First-principles data

r2SCAN meta-GGA gives Ga2Al2N3P (Cm, no. 8) (under uniaxial strain of +2% in the [001] direction, other dimensions fixed) a mean distance to the nearest neighbour of 1.989 Å, a shortest distance from N to its first shell of neighbours of 1.921 Å and a longest distance from N to its first shell of neighbours of 2.188 Å.
DFT (PBEsol) predicts that La2NOCl (P3m1) (on the lattice of Ac2NOCl) has a mean distance to the nearest neighbour of 2.516 Å and a mean distance from the La site to its 4 nearest neighbours of 2.432 Å.
HSE06 hybrid DFT predicts that Mg5ZnSe3Te3 (P3m1, no. 156) (under biaxial strain of +1.5% in the (11-20) plane, other dimensions fixed) has a mean distance to the nearest neighbour of 2.628 Å, a shortest distance from Zn to its first shell of neighbours of 2.497 Å and a longest distance from Zn to its first shell of neighbours of 2.701 Å.
DFT (PBEsol) gives MgAu4As2 (P42/mnm) (on the lattice of MgAu4P2) a mean distance to the nearest neighbour of 2.482 Å and a mean distance from the As site to its 7 nearest neighbours of 2.560 Å.
r2SCAN meta-GGA predicts that Hg3CdS2Se2 (Cmm2) (on the lattice of Hg3ZnS2Se2) has a mean distance to the nearest neighbour of 2.535 Å and a mean distance from the Cd site to its 4 nearest neighbours of 2.552 Å.
r2SCAN meta-GGA predicts that 51R-SiC (under uniaxial strain of +3.6% in the [0001] direction, other dimensions fixed) has a mean distance to the nearest neighbour of 1.896 Å, a shortest distance from Si to its first shell of neighbours of 1.895 Å and a longest distance from Si to its first shell of neighbours of 1.951 Å.
r2SCAN meta-GGA gives MoPtGa (Cmmm) (+2% uniaxial strain along [100], other dimensions held) a mean distance to the nearest neighbour of 2.618 Å, a shortest distance from Mo to its first shell of neighbours of 2.529 Å and a longest distance from Mo to its first shell of neighbours of 2.943 Å.
HSE06 hybrid DFT predicts that Pb5CdSeTe5 (P3m1, no. 156) (constrained to the Pb5ZnSeTe5 lattice) has a mean distance to the nearest neighbour of 3.100 Å and a mean distance from the Cd site to its 6 nearest neighbours of 3.029 Å.